Simulation summary

free pair of neutral germanium and gold atoms, lowest electronic state found, classical scattering by the repulsive part of the potential, Au striking Ge at rest, by laboratory energy
functional: scalar-relativistic r2SCAN
remark: not checked against measurements
nuclear stopping cross section (at 371 eV): 692 eV Å²
nuclear stopping cross section (at 1114 eV): 1370 eV Å²
nuclear stopping cross section (at 3712 eV): 2570 eV Å²
nuclear stopping cross section (at 11136 eV): 4290 eV Å²